Calculated properties

| Compound | Symmetry | System | Theory | Remark | Result |
|---|---|---|---|---|---|
| amorphous In-Ga-Zn oxide (In:Ga:Zn = 2:2:1) | - | O atom (neighbours Ga at 1.83 Å (which has 4 O), Ga at 1.87 Å (4 O), In at 2.32 Å (6 O)), defect-free, quenched sample 1, 1 eV broadening, energy scale calibrated to ZnO's measured peak | r2SCAN with a full core hole | not checked against measurements; a learned potential made the glass | peak absorption cross section at the oxygen K edge (1st peak out of 3) 0.94 Mb; σ_peak (O K-edge, 2nd of 3 peaks) 1.04 Mb; photoabsorption cross-section σ at the 3rd of 3 O K-edge peaks 0.40 Mb |
| InGaZnO4 (amorphous, low density, 5.53 g/cm³) | - | Ga atom (bonded to 4 O; 2.87 Å from the defect) at interstitial H (charge -1; as a hydroxyl; nearest metals Zn at 2.5 Å, Zn at 2.5 Å, In at 2.6 Å, Ga at 2.7 Å and Ga at 2.9 Å) | DFT-r2SCAN | such values missed their lab check; a learned potential made the glass; metals trap two of the electrons, and in HSE06 such forms are almost never as stable as charge +1 | quadrupole interaction constant C_Q of the ⁷¹Ga nucleus -14.4 MHz; quadrupolar asymmetry parameter ηQ 0.66 |
| Al3V | I4/mmm, tetragonal | chlorine interstitial (Cl_i), Strukturbericht D0_22 | DFT-r2SCAN | a host atom left its site as it relaxed | ΔV_rel, 256-site supercell 26.3 Å3; distance from the point-defect atom to the closest aluminum atom 2.08 Å |
| S⁺ + Re + 2e⁻ channel in the electron ionization of gas-phase ReS | - | - | r2SCAN-D4//ωB97X-D3(BJ) | not checked against measurements; a ground state's spin is unsure | 0 K thermochemical threshold energy 14.90 eV |
| gas-phase reaction GaMe3(OH2) → GaMe3 + H2O | - | - | a collision-limit estimate on r2SCAN-D4//PBE0-D3(BJ) | not checked against measurements | log₁₀ of the upper-bound high-pressure-limit rate coefficient in s⁻¹ at 200 °C 11.9; log₁₀ of the upper-bound high-pressure-limit rate coefficient in s⁻¹ at 300 °C 12.6; log₁₀ of the upper-bound high-pressure-limit rate coefficient in s⁻¹ at 400 °C 13.1 |
| a shorted capacitor of polar (Pca21) Hf0.5Zr0.5O2 (001) between Si-ended MoSi2(001) electrodes | - | 8 cation planes thick, ordered alloy, tetragonal MoSi2 strained to fit the film, abrupt single-domain model, polarization counted from cubic fluorite, polarized from bottom to top, with one O vacancy in the outermost layer at the bottom interface, one per 53 Å², neutral cell, planes counted from the interface that the polarization points away from | r2SCAN+rVV10 | not checked against measurements | mean Bader charge per cation in cation plane 1 2.51 e; mean Bader charge per cation in cation plane 2 2.67 e; mean Bader charge per cation in cation plane 3 2.67 e; mean Bader charge per cation in cation plane 4 2.67 e; mean Bader charge per cation in cation plane 5 2.67 e; mean Bader charge per cation in cation plane 6 2.67 e |
| GaCl3 on F-terminated monoclinic HfO2(-111), 18.3 F per nm² | - | intact molecule, surface coverage 0.76 nm^-2 | r2SCAN+rVV10 | the surface is metastable, as it has a lower form; a bond of the surface opens | net charge of the adsorbed species by Bader partitioning 0.06 e; adsorption-induced vacuum level shift 0.31 eV |
| a-GaZnO (Ga:Zn = 1:5) | - | Zn atom (neighbours O at 1.90, 1.96 and 2.06 Å; nearest metal Zn at 2.65 Å; 1.83 Å from the defect) with the most spin in its sphere at an O vacancy (charge +1; the missing O was bonded to 4 Zn; nearest metals Zn at 1.8 Å, Zn at 1.9 Å, Zn at 2.0 Å, Zn at 2.4 Å and Zn at 3.1 Å) | HSE06 on r2SCAN geometries | not checked against measurements; a learned potential made the glass; the isotropic part lacks core polarization; this form is never the stable one in HSE06 | isotropic ⁶⁷Zn hyperfine coupling constant 295 MHz; smallest-magnitude principal value of the ⁶⁷Zn hyperfine tensor 281 MHz; ⁶⁷Zn HFC tensor principal value of intermediate magnitude 285 MHz; ⁶⁷Zn HFC tensor principal value of greatest magnitude 318 MHz |
| bridged organosilica glass (SiCOH) with 25% CH2 and 75% O bridges (simulated as Si32C16O48H32) | - | reaction Si-C + H2 → Si-H + H-C of one molecule with one Si-C bond, product state for one representative 1.86 Å Si–C bond, attacked Si initially coordinated by 2 O and 2 C, leaving C by 2 H and 2 Si at 107°, 110° and 115° to that bond | r2SCAN+rVV10 | the glass is a bond-switching model | Si···C separation of the attacked centre and the leaving atom 3.18 Å; distance of the molecule's attacking hydrogen atom from the attacked silicon atom 1.47 Å; attacking hydrogen–transferred hydrogen separation 2.22 Å; leaving C–transferred H separation 1.09 Å |
| diamond cubic Si | - | boron interstitial (B_i), net charge -1, C1 with pseudo-Cs symmetry | DFT-r2SCAN | - | mean bond length d_B–Si from the defect B to its 2 nearest Si atoms (64-atom host supercell, 1×1×1 k-mesh) 1.964 Å; net μ_spin 0 μB |
| bare (010) surface of NiSi (space group Pnma, b < a and b < c) | - | O atom (bonded to H, and to Si of the surface) of intact adsorbed OH, coverage = 0.89/nm2 | PBEsol ΔSCF on r2SCAN+rVV10 geometries | not checked against measurements; the thin slab distorts; the surface is metastable, as it has a lower form | EB(O 1s) + Φ(adsorbate-free surface) − EB(O 1s of O bonded to 2 H in gas-phase H2O) -3.67 eV |
| near-interfacial V_O defect with one F atom added, a-Al2O3 on a-InGaZnO4 | - | 6.6 Å into the a-InGaZnO4 from interface 2 | DFT-r2SCAN | one site in one model; includes a wider rearrangement of the stack; not checked against measurements | F binding energy at fixed charge state q = +1 (free-atom reference, positive = bound) 5.47 eV |
| In2O3 in the amorphous state | - | In atom (bonded to 5 O; 3.13 Å from the defect) at interstitial H (charge -1; as a hydroxyl; nearest metals In at 2.7 Å, In at 2.7 Å, In at 2.8 Å, In at 3.0 Å and In at 3.1 Å) | DFT-r2SCAN | such values missed their lab check, which had only other elements; a learned potential made the glass; it may ionize in a larger cell; metals trap two of the electrons, and in HSE06 such forms are almost never as stable as charge +1 | C_Q (e²qQ/h) of ¹¹⁵In 153 MHz; quadrupolar asymmetry parameter ηQ 0.71 |
| the aqueous equilibrium [TeO2(OH)]⁻ + H2O ⇌ [TeO2(OH)2]²⁻ + H⁺ | - | - | LC-ωPBE-D3(BJ)/SMD//B3LYP-D4 with no outer waters and a literature proton hydration energy | the same calculation in ωB97M-V/SMD missed its lab check; the method's mean absolute error on like measurements is 4.1 log units | acid dissociation constant (pKa) at 25 °C 22.1 |
| gaseous WOCl2 | - | - | r2SCAN-D4//PBE0-D3(BJ) | a ground state's spin is unsure | energy of the broken-symmetry singlet relative to the triplet 1.9 kJ/mol |
| Ca/Zr co-substituted wurtzite AlN with cation-site fractions of 8.33% Ca and 8.33% Zr | - | (0001) film, equibiaxial strain -2%, one SQS realization, cell contents Al40Ca4Zr4N48 | DFT (LDA) | not checked against measurements | cell length a 3.125 Å; c lattice parameter 5.089 Å |